Calculations on the (101) surface of Sc4ZrCu5 (P4/mmm) (12.6 Å film) with HISS (remark: doubtful: it includes the strain energy of another functional's geometry) yield a surface formation energy of 1.73 J m⁻². With HSE06 hybrid DFT, we obtain for the (100) surface of Pd4Sn (Fdd2) (7.2 Å film) (remark: doubtful: it includes the strain energy of another functional's geometry) a surface formation energy of 1.02 J m⁻². Calculations on Mn$_3$Co(1 1 0) (Fm$\bar{3}$m) (7.9 Å thin film) with MEAM (force field) yield a surface formation energy of 1.50 J m⁻². Calculations on Na$_5$InO$_4$(0 1 0) (Pmmn) (11.4 Å thin film) with r2SCAN meta-GGA yield a surface formation energy of 0.80 J m⁻². Calculations on TiPd$_2$(0 0 1) (I4/mmm) (12.9 Å thin film) with EAM (force field) yield a surface formation energy of 1.62 J m⁻². With HSE06 hybrid DFT, we obtain for Pt$_5$Cu$_4$(1 0 0) (I4/mmm) (4.0 Å thin film) (remark: doubtful: it includes the strain energy of another functional's geometry) a surface formation energy of 1.73 J m⁻². Calculations on CoCu$_5$Sn$_6$(11$\bar{2}$0) (R$\bar{3}$) (10.6 Å thin film) with DFT-LDA (remark: doubtful: it includes the strain energy of another functional's geometry) yield a surface formation energy of 1.14 J m⁻². With PET-OMat-S (machine-learned potential), we obtain for Fe$_5$Pt$_4$Pd(1 1 0) (P4/mmm) (3.8 Å thin film) a surface formation energy of 2.06 J m⁻². Calculations on NbAu$_4$Ag(1 1 0) (P4/mmm) (8.1 Å thin film) with MS-PBEl (remark: doubtful: it includes the strain energy of another functional's geometry) yield a surface formation energy of 1.31 J m⁻². With HSE06 hybrid DFT, we obtain for perovskite rubidium copper trifluoride(1 0 0) (I4/mcm) (11.8 Å thin film) (remark: doubtful: it includes the strain energy of another functional's geometry) a surface formation energy of 0.22 J m⁻². With TM, we obtain for the (100) surface of MgPd2 (Pnma) (10.9 Å film) (remark: doubtful: it includes the strain energy of another functional's geometry) a surface formation energy of 1.82 J m⁻². With HSE06 hybrid DFT, we obtain for the (100) surface of ScAlGe (Cmcm) (3.9 Å film) (remark: doubtful: it includes the strain energy of another functional's geometry) a surface formation energy of 1.35 J m⁻². With r2SCAN meta-GGA, we obtain for the (010) surface of MgPb2SSe2 (Imm2) (8.8 Å film) a surface formation energy of 0.28 J m⁻². Calculations on Ba$_2$AuSe(0 0 1) (Cmcm) (11.8 Å thin film) with HISS (remark: doubtful: it includes the strain energy of another functional's geometry) yield a surface formation energy of 0.56 J m⁻². Calculations on Na$_2$TiTeO$_6$(11$\bar{2}$0) (R$\bar{3}$) (10.8 Å thin film) with r2SCAN meta-GGA yield a surface formation energy of 1.16 J m⁻². With DFT (PBEsol), we obtain for the (100) surface of Ca2MgRh2 (P4/mbm) (13.9 Å film) a surface formation energy of 1.18 J m⁻².